DFT results

DFT (r2SCAN) predicts that Ti6C5S [C2/m] has a lattice constant a of 5.458 Å, a lattice constant b of 9.434 Å, a lattice constant c of 5.434 Å, a density of 4.782 g/cm³, a mean distance to the nearest neighbour of 2.127 Å and a β of the conventional cell of 109.7 °. DFT (PBEsol) predicts that Ni3Pt4Cu [P4/mmm, #123] (at p = 5 GPa) has a lattice constant a of 2.680 Å, a lattice constant c of 14.14 Å, a density of 16.67 g/cm³, a mean distance to the nearest neighbour of 2.585 Å, a shortest distance from Ni to its first shell of neighbours of 2.575 Å and a longest distance from Ni to its first shell of neighbours of 2.680 Å.